Relaxed structures from a DFT study of As on Ga's site at the Ga core of the Lomer edge dislocation in GaAs (F-43m)

They can include metastable forms and reference structures, such as a clean host or a free molecule. Learned potentials proposed many of the starting structures, and made any amorphous part.

The defect in the dipole's cell (As281Ga279, charge +2, net moment 0.1 μB), relaxed in r2SCAN:
560
Lattice="19.9079 -20.1493 -2.0116 19.9108 20.1493 1.9971 0 0 16.0337" pbc="T T T"
Ga 19.897 -18.015 -0.009
As 21.978 -16.562 -0.01
As 18.044 -16.506 -0.009
Ga 24.438 -12.29 -0.01
Ga 20.44 -12.249 -0.009
Ga 16.546 -12.135 -0.008
Ga 12.634 -11.971 -0.007
As 26.519 -10.898 -0.011
As 22.459 -10.82 -0.01
As 10.619 -10.664 -0.006
As 14.639 -10.668 -0.008
As 18.533 -10.749 -0.008
Ga 8.625 -6.672 -0.005
Ga 12.599 -6.666 -0.01
Ga 16.504 -6.556 -0.008
Ga 20.38 -6.48 -0.009
Ga 24.388 -6.476 -0.01
Ga 28.472 -6.387 -0.011
Ga 32.575 -6.387 -0.012
As 10.612 -5.356 -0.007
As 6.717 -5.225 -0.006
As 14.506 -5.213 -0.005
As 18.367 -5.037 -0.009
As 22.33 -5.032 -0.009
As 26.363 -4.981 -0.011
As 34.682 -4.983 -0.013
As 30.523 -4.862 -0.012
Ga 9.391 -1.217 0.037
Ga 11.84 -1.206 0.014
Ga 5.425 -0.89 -0.003
Ga 1.475 -0.768 -0.007
Ga 15.704 -0.824 -0.009
Ga 19.715 -0.748 -0.009
Ga 23.745 -0.703 -0.01
Ga 37.29 -0.708 -0.015
Ga 27.828 -0.624 -0.011
Ga 33.217 -0.624 -0.013
As 19.512 -19.41 1.999
Ga 18.283 -15.094 1.996
Ga 22.244 -15.147 1.997
As 24.352 -13.762 1.982
As 20.323 -13.67 1.995
As 16.473 -13.51 1.997
Ga 18.536 -9.356 1.996
Ga 22.463 -9.373 1.994
Ga 26.507 -9.404 1.993
Ga 10.617 -9.324 1.999
Ga 14.63 -9.323 1.996
As 8.608 -8.009 2.001
As 12.626 -8.004 1.997
As 16.582 -7.924 1.996
As 20.48 -7.903 1.995
As 24.472 -7.938 1.993
As 28.515 -7.886 1.993
Ga 10.607 -4.035 1.999
Ga 6.82 -3.878 2.002
Ga 14.388 -3.852 1.997
Ga 18.174 -3.627 1.996
Ga 22.146 -3.602 1.995
Ga 26.23 -3.526 1.994
Ga 34.81 -3.529 1.992
Ga 30.522 -3.368 1.993
As 8.774 -2.529 2
As 12.429 -2.509 2.003
As 5.063 -2.266 2.002
As 16.124 -2.212 1.998
As 20.064 -2.151 1.997
As 24.071 -2.121 1.995
As 36.965 -2.125 1.99
As 28.228 -2.026 1.994
As 32.814 -2.027 1.992
As 8.017 1.876 2.001
Ga 13.212 1.948 2
Ga 3.907 2.032 2.002
Ga 17.251 2.095 1.999
Ga 21.226 2.141 1.997
Ga 25.147 2.204 1.996
Ga 35.901 2.204 1.989
Ga 28.796 2.685 1.992
Ga 32.255 2.684 1.992
As 11.005 3.256 2
As 6.073 3.406 2.001
As 15.118 3.495 2.002
As 19.151 3.589 2
As 23.094 3.641 1.998
As 26.778 3.94 1.993
As 34.273 3.941 1.99
As 30.526 4.284 1.992
Ga 8.61 7.707 2.001
Ga 12.654 7.732 2
Ga 16.72 7.865 2
Ga 20.708 7.899 1.999
Ga 24.6 8.012 1.995
Ga 28.515 8.177 1.993
As 10.623 9.232 2
As 14.645 9.27 2
As 18.695 9.335 1.999
As 22.614 9.399 1.997
As 26.509 9.479 1.995
Ga 24.63 13.583 1.994
Ga 16.751 13.674 1.998
Ga 20.751 13.66 1.995
As 18.806 15.113 1.996
As 22.762 15.095 1.99
Ga 19.927 -18.008 4.001
As 22.024 -16.567 4
As 18.061 -16.508 4
Ga 24.44 -12.298 3.993
Ga 20.439 -12.248 4
Ga 16.546 -12.135 4.001
Ga 12.634 -11.971 4.002
As 26.519 -10.901 3.993
As 22.461 -10.824 3.994
As 10.619 -10.663 4.004
As 14.639 -10.667 4.001
As 18.533 -10.748 4
Ga 8.625 -6.671 4.006
Ga 12.598 -6.666 4.003
Ga 16.504 -6.556 4
Ga 20.38 -6.48 3.999
Ga 24.388 -6.477 3.998
Ga 28.471 -6.387 3.997
Ga 32.575 -6.387 3.998
As 10.612 -5.355 4.007
As 6.717 -5.225 4.011
As 14.506 -5.213 4.001
As 18.367 -5.037 4
As 22.329 -5.032 3.999
As 26.363 -4.982 3.998
As 34.681 -4.983 3.997
As 30.522 -4.862 3.997
Ga 9.392 -1.216 3.963
Ga 11.84 -1.205 3.988
Ga 5.425 -0.89 4.007
Ga 1.475 -0.768 4.013
Ga 15.704 -0.824 4.005
Ga 19.716 -0.748 4.002
Ga 23.745 -0.703 4
Ga 37.289 -0.707 3.995
Ga 27.828 -0.623 3.998
Ga 33.216 -0.624 3.996
As 7.623 0.468 4.007
As 13.525 0.532 3.998
As 3.599 0.669 4.025
As 17.586 0.69 4.005
As 21.608 0.742 4.002
As 25.635 0.817 4.001
As 35.407 0.819 3.995
As 29.282 1.348 3.997
As 31.766 1.348 3.996
Ga 10.709 4.671 4.03
Ga 6.414 4.887 4.019
Ga 14.871 4.917 4.015
Ga 18.906 5.006 4.006
Ga 22.864 5.054 4.002
Ga 26.687 5.31 3.998
Ga 34.372 5.311 3.995
Ga 30.53 5.582 3.996
As 8.607 6.179 3.991
As 12.709 6.248 4.021
As 16.824 6.419 4.01
As 20.83 6.479 4.005
As 24.675 6.638 4
As 28.522 6.845 3.997
As 32.537 6.846 3.995
Ga 10.619 10.739 4.006
Ga 14.643 10.756 4.007
Ga 18.682 10.777 4.005
Ga 22.606 10.789 4.002
Ga 26.511 10.822 3.999
As 16.675 12.217 4.004
As 20.662 12.244 4.003
As 24.56 12.22 4.001
As 12.628 12.266 4.005
Ga 18.977 16.539 4.002
Ga 22.925 16.488 4.001
As 21.053 17.984 4
As 19.536 -19.406 6.006
Ga 18.284 -15.092 6.005
Ga 22.249 -15.142 6.005
As 20.323 -13.671 6.003
As 24.342 -13.745 6.001
As 16.473 -13.51 6.006
Ga 18.535 -9.356 6.004
Ga 22.464 -9.376 6
Ga 26.506 -9.407 6
Ga 10.617 -9.323 6.008
Ga 14.63 -9.323 6.006
As 8.608 -8.008 6.012
As 12.626 -8.004 6.008
As 16.582 -7.924 6.005
As 20.48 -7.904 6.002
As 24.472 -7.939 6.001
As 28.513 -7.886 6.001
Ga 10.594 -3.998 5.992
Ga 6.834 -3.853 6.005
Ga 14.379 -3.847 5.999
Ga 18.172 -3.628 6.006
Ga 22.145 -3.603 6.004
Ga 26.23 -3.527 6.002
Ga 34.812 -3.528 6.001
Ga 30.522 -3.368 6.002
As 8.768 -2.467 5.992
As 12.43 -2.489 5.997
As 5.081 -2.237 6.031
As 16.122 -2.213 6.008
As 20.063 -2.152 6.006
As 24.07 -2.121 6.004
As 36.969 -2.124 6
As 28.228 -2.026 6.002
As 32.816 -2.026 6.001
Ga 8.178 1.939 5.999
Ga 13.073 1.903 6.005
Ga 4.022 2.088 6.017
Ga 17.197 2.093 6.007
Ga 21.206 2.142 6.006
Ga 25.139 2.205 6.004
Ga 35.912 2.206 5.998
Ga 28.794 2.685 6.001
Ga 32.258 2.685 6
As 10.631 3.102 5.996
As 6.22 3.458 6.016
As 15.011 3.463 6.012
As 19.114 3.581 6.01
As 23.08 3.639 6.007
As 26.774 3.939 6.003
As 34.278 3.939 6
As 30.526 4.283 6
Ga 8.607 7.699 6.003
Ga 12.656 7.737 6.025
Ga 16.72 7.868 6.016
Ga 20.707 7.9 6.01
Ga 24.599 8.012 6.005
Ga 28.514 8.178 6.002
As 10.62 9.23 6.008
As 14.645 9.274 6.017
As 18.694 9.336 6.012
As 22.614 9.399 6.008
As 26.508 9.479 6.005
Ga 24.629 13.583 6.007
Ga 16.751 13.674 6.01
Ga 20.751 13.66 6.01
As 18.805 15.113 6.008
As 22.761 15.095 6.012
Ga 19.936 -18.005 8.008
As 22.031 -16.566 8.007
As 18.064 -16.509 8.008
Ga 24.432 -12.289 8.007
Ga 20.438 -12.248 8.008
Ga 16.544 -12.133 8.01
Ga 12.633 -11.971 8.011
As 26.513 -10.895 8.006
As 22.455 -10.818 8.007
As 10.619 -10.662 8.013
As 14.637 -10.666 8.012
As 18.531 -10.748 8.009
Ga 8.628 -6.661 8.012
Ga 12.591 -6.653 8.004
Ga 16.5 -6.553 8.006
Ga 20.381 -6.482 8.008
Ga 24.388 -6.479 8.007
Ga 28.47 -6.388 8.006
Ga 32.574 -6.387 8.006
As 10.608 -5.332 8.002
As 6.724 -5.211 8.012
As 14.504 -5.207 8.006
As 18.367 -5.038 8.009
As 22.33 -5.034 8.008
As 26.362 -4.982 8.006
As 34.683 -4.982 8.005
As 30.522 -4.862 8.006
Ga 9.398 -1.221 8.014
Ga 11.832 -1.228 8.013
Ga 5.533 -0.82 8.016
Ga 15.69 -0.822 8.011
Ga 1.515 -0.749 8.017
Ga 19.707 -0.746 8.009
Ga 23.741 -0.702 8.008
Ga 37.305 -0.703 8.003
Ga 27.827 -0.623 8.006
Ga 33.222 -0.623 8.004
As 7.739 0.532 7.999
As 13.495 0.527 8.015
As 3.657 0.69 8.02
As 17.57 0.692 8.012
As 21.6 0.744 8.01
As 25.632 0.818 8.009
As 35.418 0.819 8.002
As 29.283 1.347 8.005
As 31.768 1.348 8.004
Ga 10.618 4.628 8.012
Ga 6.401 4.912 8.02
Ga 14.835 4.908 8.015
Ga 18.89 5.006 8.013
Ga 22.857 5.054 8.011
Ga 26.684 5.31 8.007
Ga 34.371 5.311 8.004
Ga 30.529 5.582 8.005
As 8.583 6.202 8.013
As 12.655 6.206 8.011
As 16.8 6.407 8.015
As 20.82 6.476 8.013
As 24.671 6.637 8.009
As 28.52 6.845 8.006
As 32.536 6.846 8.004
Ga 10.615 10.737 8.013
Ga 14.643 10.757 8.02
Ga 18.682 10.778 8.017
Ga 22.606 10.79 8.013
Ga 26.512 10.823 8.009
As 16.675 12.218 8.016
As 20.663 12.244 8.015
As 24.56 12.22 8.012
As 12.626 12.264 8.014
Ga 18.983 16.543 8.013
Ga 22.942 16.505 8.016
As 21.061 17.988 8.017
As 19.536 -19.406 10.012
Ga 18.285 -15.093 10.012
Ga 22.249 -15.142 10.01
As 20.323 -13.671 10.012
As 24.342 -13.745 10.012
As 16.473 -13.511 10.013
Ga 18.532 -9.353 10.012
Ga 22.463 -9.376 10.014
Ga 26.506 -9.407 10.013
Ga 10.617 -9.319 10.015
Ga 14.624 -9.315 10.013
As 8.611 -8 10.018
As 12.62 -7.99 10.014
As 16.578 -7.919 10.013
As 20.479 -7.904 10.014
As 24.471 -7.939 10.013
As 28.513 -7.886 10.011
Ga 10.602 -4.016 10.016
Ga 6.836 -3.854 10.019
Ga 14.385 -3.854 10.014
Ga 18.172 -3.627 10.012
Ga 22.144 -3.602 10.012
Ga 26.23 -3.526 10.01
Ga 34.817 -3.526 10.008
Ga 30.523 -3.368 10.01
As 8.781 -2.496 10.016
As 12.437 -2.504 10.019
As 5.108 -2.213 10.019
As 16.12 -2.212 10.015
As 20.061 -2.15 10.013
As 24.069 -2.121 10.012
As 36.977 -2.121 10.007
As 28.228 -2.026 10.01
As 32.819 -2.026 10.008
Ga 8.18 1.92 10.018
Ga 13.054 1.91 10.017
Ga 4.039 2.099 10.02
Ga 17.187 2.095 10.015
Ga 21.201 2.143 10.013
Ga 25.137 2.205 10.012
Ga 35.915 2.207 10.006
Ga 28.794 2.684 10.009
Ga 32.259 2.685 10.008
As 10.619 3.1 10.017
As 6.231 3.463 10.018
As 15 3.462 10.018
As 19.107 3.581 10.017
As 23.077 3.638 10.014
As 26.773 3.938 10.01
As 34.279 3.938 10.007
As 30.526 4.282 10.009
Ga 8.602 7.712 10.018
Ga 12.634 7.71 10.017
Ga 16.709 7.861 10.017
Ga 20.703 7.898 10.017
Ga 24.598 8.013 10.013
Ga 28.514 8.178 10.01
As 10.618 9.232 10.017
As 14.63 9.258 10.017
As 18.687 9.33 10.017
As 22.612 9.398 10.016
As 26.508 9.479 10.014
Ga 24.638 13.593 10.012
Ga 16.755 13.678 10.017
Ga 20.758 13.667 10.018
As 18.811 15.117 10.017
As 22.771 15.104 10.02
Ga 19.928 -18.009 12.016
As 22.025 -16.568 12.014
As 18.061 -16.508 12.016
Ga 24.44 -12.298 12.02
Ga 20.439 -12.247 12.015
Ga 16.545 -12.133 12.015
Ga 12.634 -11.97 12.017
As 26.519 -10.901 12.02
As 22.46 -10.824 12.019
As 10.619 -10.662 12.018
As 14.638 -10.665 12.014
As 18.532 -10.747 12.016
Ga 8.628 -6.662 12.023
Ga 12.591 -6.653 12.023
Ga 16.5 -6.553 12.019
Ga 20.379 -6.48 12.016
Ga 24.388 -6.477 12.015
Ga 28.471 -6.387 12.014
Ga 32.576 -6.387 12.012
As 10.608 -5.333 12.031
As 6.724 -5.212 12.025
As 14.504 -5.207 12.024
As 18.366 -5.037 12.017
As 22.329 -5.032 12.016
As 26.363 -4.982 12.015
As 34.684 -4.982 12.012
As 30.523 -4.862 12.014
Ga 9.398 -1.221 12.02
Ga 11.832 -1.228 12.023
Ga 5.533 -0.82 12.022
Ga 15.691 -0.822 12.018
Ga 1.515 -0.749 12.023
Ga 19.707 -0.746 12.017
Ga 23.741 -0.702 12.016
Ga 37.305 -0.703 12.011
Ga 27.827 -0.623 12.014
Ga 33.222 -0.623 12.012
As 7.739 0.532 12.036
As 13.495 0.527 12.022
As 3.657 0.689 12.019
As 17.57 0.692 12.019
As 21.6 0.744 12.017
As 25.632 0.818 12.016
As 35.418 0.819 12.01
As 29.283 1.347 12.013
As 31.769 1.347 12.013
Ga 10.618 4.628 12.022
Ga 6.401 4.912 12.016
Ga 14.835 4.907 12.02
Ga 18.89 5.005 12.02
Ga 22.857 5.053 12.018
Ga 26.684 5.31 12.014
Ga 34.372 5.311 12.011
Ga 30.529 5.581 12.013
As 8.583 6.202 12.023
As 12.655 6.206 12.024
As 16.8 6.406 12.021
As 20.819 6.474 12.02
As 24.671 6.635 12.016
As 28.52 6.844 12.014
As 32.536 6.845 12.011
Ga 10.615 10.737 12.022
Ga 14.643 10.757 12.015
Ga 18.683 10.778 12.018
Ga 22.611 10.794 12.018
Ga 26.516 10.827 12.016
As 16.676 12.217 12.017
As 20.664 12.244 12.018
As 24.565 12.226 12.017
As 12.627 12.264 12.021
Ga 18.994 16.548 12.019
Ga 22.965 16.523 12.018
As 21.076 17.997 12.017
As 19.512 -19.411 14.018
Ga 18.283 -15.093 14.019
Ga 22.244 -15.147 14.017
As 24.352 -13.762 14.031
As 20.323 -13.67 14.019
As 16.473 -13.509 14.02
Ga 18.535 -9.356 14.021
Ga 22.463 -9.373 14.02
Ga 26.507 -9.404 14.019
Ga 10.617 -9.323 14.023
Ga 14.63 -9.324 14.02
As 8.609 -8.008 14.024
As 12.627 -8.004 14.02
As 16.582 -7.924 14.022
As 20.479 -7.902 14.021
As 24.472 -7.938 14.02
As 28.515 -7.886 14.019
Ga 10.593 -3.999 14.04
Ga 6.833 -3.853 14.033
Ga 14.379 -3.847 14.028
Ga 18.172 -3.627 14.02
Ga 22.145 -3.602 14.02
Ga 26.23 -3.526 14.019
Ga 34.813 -3.528 14.016
Ga 30.523 -3.368 14.017
As 8.768 -2.468 14.04
As 12.429 -2.49 14.04
As 5.081 -2.238 14.007
As 16.122 -2.213 14.022
As 20.062 -2.151 14.021
As 24.07 -2.121 14.02
As 36.97 -2.124 14.013
As 28.228 -2.026 14.019
As 32.816 -2.027 14.016
Ga 8.178 1.939 14.036
Ga 13.073 1.903 14.029
Ga 4.022 2.088 14.022
Ga 17.197 2.093 14.024
Ga 21.206 2.142 14.021
Ga 25.139 2.205 14.021
Ga 35.912 2.206 14.014
Ga 28.794 2.684 14.017
Ga 32.258 2.684 14.017
As 10.631 3.101 14.038
As 6.22 3.458 14.019
As 15.011 3.462 14.025
As 19.113 3.581 14.024
As 23.08 3.638 14.022
As 26.774 3.938 14.018
As 34.278 3.939 14.016
As 30.526 4.283 14.017
Ga 8.606 7.699 14.032
Ga 12.656 7.737 14.01
Ga 16.719 7.867 14.019
Ga 20.708 7.9 14.021
Ga 24.601 8.013 14.019
Ga 28.515 8.178 14.017
As 10.62 9.23 14.027
As 14.645 9.273 14.017
As 18.694 9.335 14.022
As 22.615 9.399 14.02
As 26.509 9.48 14.018
Ga 24.638 13.592 14.023
Ga 16.754 13.674 14.022
Ga 20.758 13.665 14.019
As 18.81 15.115 14.02
As 22.77 15.103 14.015
As 7.623 0.468 16.027
As 13.525 0.532 16.039
As 3.599 0.669 16.014
As 17.586 0.69 16.027
As 21.607 0.742 16.025
As 25.635 0.817 16.024
As 35.408 0.818 16.018
As 29.282 1.347 16.022
As 31.766 1.347 16.021
Ga 10.708 4.672 16.003
Ga 6.414 4.887 16.017
Ga 14.871 4.916 16.02
Ga 18.906 5.006 16.026
Ga 22.865 5.054 16.026
Ga 26.688 5.31 16.022
Ga 34.371 5.311 16.019
Ga 30.53 5.582 16.021
As 8.607 6.179 16.044
As 12.709 6.247 16.014
As 16.824 6.418 16.025
As 20.83 6.479 16.027
As 24.675 6.638 16.024
As 28.522 6.846 16.021
As 32.537 6.846 16.019
Ga 10.619 10.739 16.029
Ga 14.644 10.756 16.026
Ga 18.683 10.777 16.026
Ga 22.607 10.789 16.025
Ga 26.513 10.822 16.023
As 16.676 12.217 16.027
As 20.663 12.244 16.023
As 24.561 12.219 16.023
As 12.629 12.266 16.029
Ga 18.983 16.541 16.024
Ga 22.942 16.504 16.019
As 21.061 17.987 16.017
